With r2SCAN+SOC, we obtain for the (110) surface of ScAgZnAl (F-43m) (9.1 Å film) a density of electronic states g(E) within roughly 0.2 eV on either side of the Fermi level of 0.429 states/eV per atom.